HSEsol run on CsErSe2 in #166 (remark: 4f levels left out) finished: calculated band gap = 2.5 eV
DFT-r2SCAN run on ZrO2 in #11 finished: modulus of rigidity (G) = 74 GPa, Young modulus = 193 GPa; vs lab value: ZrO2 (monoclinic, P21/c): shear modulus 97 GPa (polycrystal, extrapolated to zero porosity); ZrO2 (phase not stated): Young's modulus 210 GPa (ceramic)
DFT-HSE06 run on olivine-type Li2ZnCl4 finished: calculated direct gap E_g^dir = 6.27 eV
r2SCAN+DMFT at 600 K with J = 0.6 eV and a fixed double counting run on Fe2Co3Al in #164, j: 0.6, double counting: fixed, bands: r2scan, kelvin: 600 finished: sensitivity of the electrical resistivity to a factor-of-ten decrease in the assumed scattering rate = 10 %, paramagnetic-state power factor at 600 K from dynamical mean-field theory = 1.3 μW/(cm K²), electronic contribution to the thermal conductivity of the paramagnetic phase at 600 K (DMFT) = 11.4 W m-1 K-1
Boltzmann equation in r2SCAN+rVV10 run on TiSnTe4 in #36 (remark: relaxed again to a volume 11% larger than its try's) finished: off-diagonal share of the lattice thermal conductivity at room temperature from r2SCAN Boltzmann transport = 3.45 %, κ_ph anisotropy ratio (max/min, 300 K, r2SCAN-BTE) = 6.17, minimum principal component of κ_ph(300 K) from the BTE at the r²SCAN level = 0.61 W m-1 K-1, mean phonon Γ/ω at room temperature (r2SCAN BTE) = 2.21 %, average lattice thermal conductivity at room temperature from the Boltzmann transport equation with r2SCAN = 1.87 W m-1 K-1
Boltzmann equation in r2SCAN+U run on U3O7F in #38 finished: relative contribution of phonon coherences to the lattice thermal conductivity at room temperature (BTE, r2SCAN+U) = 7.35 %, mean fractional phonon linewidth ⟨Γ/ω⟩ at room temperature from r²SCAN+U = 3.3 %
HSE06, with r2SCAN's spin-orbit correction run on Mg2Cd3TeS4 in Cm, wavelength: 670, thickness: 2500, diameter: 30, bias: 5, gap: HSE06, bands: semilocal finished: calculated absorber energy bandgap (E_g) in the photodiode = 1.82 eV
DFT-r2SCAN run on Zr4C3N in #166 finished: ρ(300 K) for 8 nm × 8 nm wire (r2SCAN, SOC-corrected where applicable) = 33.7 μΩ cm, Drude relaxation time at room temperature (r2SCAN, with any spin-orbit correction) = 18.2 fs, Ziman resistivity ρ_e-ph at T = 77 K (r²SCAN plus SOC correction, if any) = 0.81 μΩ cm, plasma frequency (r2SCAN, with any SOC correction) = 4.37 eV, phonon-limited TCR at room temperature (r2SCAN, including any SOC correction) = 0.500 % per K, resistivity along the most resistive direction divided by that along the least resistive (r²SCAN, any spin-orbit correction included) = 1.97
r2SCAN+rVV10 run on TlMgAsO4·6H2O in Pmn21 finished: calculated band gap = 5.0 eV
DFT-r2SCAN run on Ag2MgGeSe4 in #82 finished: cell volume per atom = 26 A^3/atom
DFT-r2SCAN run on Al4GeS7 in #31 finished: formation enthalpy = -1.0 eV atom⁻¹
r2SCAN+rVV10 run on GeSeS in P21/c, (100) surface finished: VBM depth below vacuum = 6.3 eV
DFT-r2SCAN run on Hg2Ge2AsP3(201) slab in #5 finished: surface formation energy = 0.6 J/m2
DFT-r2SCAN run on A15 Nb3Sn(210) slab finished: surface formation energy = 2.0 J/m2
DFT-HSE06 run on ZnCrO4 in #63, temperature: 300 finished: lattice thermal conductivity along the c axis at room temperature (BTE, HSE06) = 2.31 W m-1 K-1
r2SCAN+rVV10 run on SiS2 in #14 finished: max. principal κ_L (300 K, BTE, r2SCAN) = 8.10 W m-1 K-1